DFT results

- Sn3Pd2RhYLa2 (Amm2): r²SCAN+SOC density of states within about 0.2 eV of the Fermi level 0.408 states/eV per atom
- InAg2Mg2, slab cut parallel to the (100) plane, approximately 8 Å thick, indexed in the ordered unit cell, with Hg on the outermost Ag sites: DFT-r2SCAN (remark: doubtful) density of states within about 0.2 eV of the Fermi level 0.357 states/eV per atom
- Y3N2 (R-3m), (11-20) surface plane, film thickness 3.5 Å: r²SCAN+SOC density of states within about 0.2 eV of the Fermi level 0.869 states/eV per atom
- Hf3RuZn2, (110) film, about 9 Å thick, with Co for the outermost Ru: DFT-HSE06 density of states within about 0.2 eV of the Fermi level 0.509 states/eV per atom
- BaCo2B2 (I4/mmm), (101) surface, 13.7 Å film: DFT-HSE06 density of states within about 0.2 eV of the Fermi level 0.291 states/eV per atom
- In3Pd2PtY3 (P-62m): r²SCAN+SOC density of states within about 0.2 eV of the Fermi level 0.720 states/eV per atom
- Ta5Mo2 (I4/mmm), (100) surface, 8.1 Å film: DFT-r2SCAN density of states within about 0.2 eV of the Fermi level 0.869 states/eV per atom
- VMo4 (C2/m), (010) surface, 6.6 Å film: rev-vdW-DF2 density of states within about 0.2 eV of the Fermi level 1.139 states/eV per atom
- Sn2Ru2Mg (P4/mbm): r²SCAN+SOC density of states within about 0.2 eV of the Fermi level 0.366 states/eV per atom
- BaCo2Ga5 (Immm), (100) surface, 10.1 Å film: r²SCAN+rVV10 density of states within about 0.2 eV of the Fermi level 0.681 states/eV per atom
- V3Ti2Si4 (P2_1/c), (010) surface plane, film thickness 9.6 Å: DFT-r2SCAN density of states within about 0.2 eV of the Fermi level 0.629 states/eV per atom
- CuClI (P-1), (100) surface plane, film thickness 12.1 Å: DFT (LDA) density of states within about 0.2 eV of the Fermi level 1.018 states/eV per atom
- HfPdAgAl (F-43m), (110) surface, 11.4 Å film: rev-vdW-DF2 density of states within about 0.2 eV of the Fermi level 0.564 states/eV per atom
- PtNbSi (Pnma), (010) surface plane, film thickness 7.6 Å: r²SCAN+SOC density of states within about 0.2 eV of the Fermi level 0.797 states/eV per atom
- Al3CuRu (I4mm), (110) surface plane, film thickness 8.8 Å: DFT-HSE06 (remark: doubtful) density of states within about 0.2 eV of the Fermi level 0.221 states/eV per atom
- Sn2Pd4Ca3 (C2/m), (010) surface plane, film thickness 4.5 Å: DFT-HSE06 (remark: doubtful) density of states within about 0.2 eV of the Fermi level 0.308 states/eV per atom
- full-Heusler Mn2TiGe (Fm-3m): DFT-PBEsol density of states within about 0.2 eV of the Fermi level 0.782 states/eV per atom, mean Fermi velocity 2.186 10⁵ m/s, spin polarisation near the Fermi level -89.27 %, largest spin moment on one atom 1.162 μB
- PtAg3, (010) film, about 8 Å thick ({110} on the underlying cubic axes), with Cd for the outermost Ag: DFT (LDA) density of states within about 0.2 eV of the Fermi level 0.423 states/eV per atom
- MgAg2Cu (I-4m2), (100) surface, 7.9 Å film: r²SCAN+rVV10 density of states within about 0.2 eV of the Fermi level 0.292 states/eV per atom
- CoTiP (Pnma), (001) surface plane, film thickness 13.5 Å: OFR2 density of states within about 0.2 eV of the Fermi level 0.672 states/eV per atom
- Pd8AgZn2 (Immm), (010) surface, 10.3 Å film: r²SCAN+SOC density of states within about 0.2 eV of the Fermi level 0.977 states/eV per atom
- PtIr3 (I4/mmm), (100) surface plane, film thickness 5.8 Å: r²SCAN+SOC density of states within about 0.2 eV of the Fermi level 1.295 states/eV per atom
- Zr3Nb2N5 (C2/m), (110) surface, 12.0 Å film: WC density of states within about 0.2 eV of the Fermi level 0.360 states/eV per atom
- AlAuMgCa (C2/m), (100) surface plane, film thickness 10.3 Å: DFT-r2SCAN (remark: doubtful) density of states within about 0.2 eV of the Fermi level 0.376 states/eV per atom
- PtIrGe4 (I4_1/amd), (110) surface plane, film thickness 8.4 Å: DFT-PBEsol (remark: doubtful) density of states within about 0.2 eV of the Fermi level 0.444 states/eV per atom
- IrW, slab cut parallel to the (110) plane, thickness ~8 Å, Rh replacing the outermost Ir atoms: TASK density of states within about 0.2 eV of the Fermi level 0.719 states/eV per atom
- HfTi2V2N5 (I4/mmm), (110) surface, 6.3 Å film: DFT-r2SCAN density of states within about 0.2 eV of the Fermi level 0.649 states/eV per atom
- ZnRh4Sc3 (R-3m), (10-10) surface plane, film thickness 5.1 Å: HISS density of states within about 0.2 eV of the Fermi level 0.395 states/eV per atom
- NbW4Mo (Amm2): DFT-r2SCAN density of states within about 0.2 eV of the Fermi level 0.400 states/eV per atom
- RhMnTe, slab cut parallel to the (110) plane, approximately 11 Å thick, indexed in the ordered unit cell, with Ni on the outermost Mn sites: DFT-PBEsol density of states within about 0.2 eV of the Fermi level 0.731 states/eV per atom, spin polarisation near the Fermi level 23.04 %, largest spin moment on one atom 3.543 μB
- Cu2Nb (P6/mmm): DFT-HSE06 density of states within about 0.2 eV of the Fermi level 0.216 states/eV per atom, mean Fermi velocity 6.561 10⁵ m/s
- Rh2AgSn2 (P4/mbm), (100) surface, 11.3 Å film: BEEF-vdW density of states within about 0.2 eV of the Fermi level 0.563 states/eV per atom